{"formula": "(001)-oriented CaIr2Si2 surface", "sg": "I4/mmm, tetragonal", "case": "sites: 2", "xc": "RPA, on RPBE's structures", "RPA adsorption energy of CO [eV]": -0.51}